Crystal; System; Functional; Remark; Result
bilayer of α-In2Se3-type Ga2Se3 (fourfold side down) in AbBcA AbBcA stacking; site order: bottom to top, uppercase = anion; rev-vdW-DF2; "not checked against measurements; rough, as the gap is nearly or fully closed; sensitive to the choice of valence shells"; "energy relative to AbBcA BcCaB stacking 83.12 meV per unit cell; interlayer spacing between the facing atomic planes 3.854 Å"
bilayer of α-In2Se3 (fourfold side down) with its upper layer shifted 7/12 of the cell's long diagonal from AbBcA AbBcA stacking; sites lettered from the bottom, anions in capitals, AbBcA BcCaB is at 1/3; r2SCAN+rVV10; "not checked against measurements; rough, as the gap is nearly or fully closed; a layer's own planes slip at some shifts, so it may keep its form only by symmetry"; "energy relative to AbBcA BcCaB stacking 12.32 meV per unit cell; interlayer spacing between the facing atomic planes 3.188 Å; electrostatic potential step (vacuum above minus below) -2493.4 mV"
bilayer of α-In2Se3-type Ga2S3 (fourfold side down) with its upper layer shifted 1/6 of the cell's long diagonal from AbBcA AbBcA stacking; sites lettered from the bottom, anions in capitals, AbBcA BcCaB is at 1/3; r2SCAN+rVV10; not checked against measurements; "energy relative to AbBcA BcCaB stacking 40.10 meV per unit cell; interlayer spacing between the facing atomic planes 3.443 Å; electrostatic potential step (vacuum above minus below) -3112.4 mV"